crystal & symmetry & system & functional & remark & result \\
\hline
Si & Fd-3m & Co_i at the 90° Shockley partial, Burgers vector 1/6⟨112⟩, line along ⟨110⟩, glide plane (111), core structure: glide set, with the single-period reconstruction, one defect per 15.4 Å of line & r2SCAN meta-GGA & - & nearest-neighbor distance of Co in bulk, q = +1 2.41 angstrom; Löwdin atomic charge on Co in the bulk (q = +1) 0.77 e; Hirshfeld magnetic moment of Co in the bulk in charge state +1 1.61 μ_B \\
interstitially incorporated Co in amorphous TiSi$_{2}$O$_{6}$ & - & charge +1, mean over cells' lowest sites & r2SCAN meta-GGA & this method missed its lab check; a learned potential made the glass; charge or spin leaves the guest in some cells & distance between Co and the closest atom 1.92 angstrom \\
AlN & P6$_{3}$mc & Co substituting for Al at a c-type threading screw dislocation (TSD), Burgers vector [0001], line along [0001], lowest core structure found, one defect per 10.0 Å of line & r2SCAN meta-GGA & - & nearest-neighbor distance of Co at the dislocation core, charge state -1 1.90 angstrom; Löwdin atomic charge of Co at the dislocation core (defect charge state -1) 0.96 e; Hirshfeld magnetic moment of Co at the dislocation core in charge state -1 0.95 μ_B; distance of the lowest-energy site from the dislocation core centre, charge state -1 1.5 angstrom; excess Voronoi volume, in the undecorated dislocation core, of the lowest-energy site for defect charge -1 3.8 % \\